DFT results

At the rev-vdW-DF2 level, c-C(CH3)CH2CH2CHCH/Rh(100) (remark: this method missed its lab check) shows a formation energy w.r.t. CH4(g) + H2(g) of 3.78 eV.
According to optB88-vdW//rev-vdW-DF2, Al/Ru-terminated RuAl(110) with adsorbed CH3C(CH)C(CH)CH3 (remark: the same calculation in rev-vdW-DF2 missed its lab check) has a formation energy w.r.t. CH4(g) + H2(g) of 4.68 eV.
According to optB88-vdW//rev-vdW-DF2, CH3CHI on the (0001) surface of ruthenium precovered with 5.9 CH3 species per nm² (periodic surface cell of 1.02 square nanometres) (remark: the same calculation in rev-vdW-DF2 missed its lab check on clean surfaces; an adsorbed state may be short-lived) has a formation energy relative to CH4(g), HI(g) and H2(g) of 0.96 eV and an adsorption energy difference from the bare surface (positive if weaker) of -1.04 eV.
At the optB88-vdW//rev-vdW-DF2 level, SiH3SiHSiH3 on Me-amd-precovered Ni/Si-terminated NiSi(111) (1.9 Me-amd/nm²) (1.54 nm² cell, Me-amd: N,N'-dimethylacetamidinate) (remark: the same calculation in rev-vdW-DF2 missed its lab check on clean surfaces; the layer rearranges into a higher form than its reference, and a lower one may exist; the search may have missed a lower arrangement of the layer) shows a formation energy w.r.t. SiH4(g) + H2(g) of -1.09 eV.
According to rev-vdW-DF2, Al(N(CH3)2) adsorbed on Al/Rh-terminated RhAl(110) precovered with 15.8 Al per nm² (periodic surface cell of 1.01 square nanometres) (remark: this method missed its lab check on clean surfaces; the surface itself rearranges) has an E_form using solid Al and CH4, NH3 and H2 gases as references of 0.97 eV and an adsorption energy difference from the bare surface (positive if weaker) of 1.03 eV.
According to r2SCAN+rVV10//rev-vdW-DF2, a SiClCH3 surface species on C54-TiSi2(131) with Si and Ti in the outermost layer (axis lengths a < b < c) (remark: the same calculation in rev-vdW-DF2 missed its lab check) has a formation energy w.r.t. CH4(g) + SiH4(g) + HCl(g) + H2(g) of -1.80 eV.
At the HISS level, N-vacancy defect near the interface of an amorphous Al2O3 film on amorphous Si3N4 (d = 4.1 Å into a-Si3N4 from interface 2, 2 Si nearest neighbors, E_F − E_V(a-Si3N4) = 0, N2-molecule chemical potential) (remark: one site in one model; its rebonding leaves an atom further out short of a bond; not converged with the cell's size; not checked against measurements) shows a ΔE_f, charge state +3 of -2.10 eV.
According to optB88-vdW//rev-vdW-DF2, SiHCl2 adsorbed on Ni-terminated δ-Ni2Si(100) (axes b < a < c) precovered with 13.4 Si per nm² (1.05 nm² cell) (remark: the same calculation in rev-vdW-DF2 missed its lab check on clean surfaces; the surface itself rearranges) has a formation energy relative to HCl(g), SiH4(g) and H2(g) of -2.75 eV and an adsorption energy difference from the bare surface (positive if weaker) of 0.48 eV.
At the rev-vdW-DF2 level, NH2 on the (110) surface of molybdenum precovered with 3.6 PF3 species per nm² (periodic surface cell of 1.12 square nanometres) (remark: this method missed its lab check on clean surfaces) shows a formation energy w.r.t. NH3(g) + H2(g) of -1.39 eV and an adsorption energy difference from the bare surface (positive if weaker) of -0.15 eV.
At the HISS level, near-interfacial oxygen vacancy in the SiO2/Si(110) system (2.6 Å into a-SiO2 from interface 2, 2 Si neighbors, E_F = E_VBM(Si), O2 molecule reference) (remark: one site in one model; the carrier is trapped on other atoms nearby; its rebonding leaves an atom further out short of a bond; not checked against measurements) shows a ΔE_f, charge state +1 of 6.23 eV.
At the DFT-r2SCAN level, Al_Ga near the pseudomorphic Al0.25Ga0.75N/GaN(0001) heterointerface (1.0 Å into the GaN from interface 1, the Ga face, (0001), of GaN against Al0.25Ga0.75N, at a site bonded to 4 N, Fermi level at the VBM of GaN, against fcc Al and α-Ga) (remark: one site in one model; not checked against measurements) shows a ΔE_f, charge state 0 of -1.92 eV.